An O atom (bonded to 1 In and 2 Ga; 3.74 Å from the defect) at interstitial H (charge +1; as a hydroxyl; nearest metals Zn at 2.2 Å, Zn at 2.4 Å, In at 2.5 Å, Ga at 2.7 Å and Ga at 2.8 Å) in amorphous InGaZnO4 was studied in LAK on r²SCAN geometries (remark: such values missed their lab check; a learned potential made the glass), where its ¹⁷O quadrupolar coupling constant C_Q equals 4.07 MHz.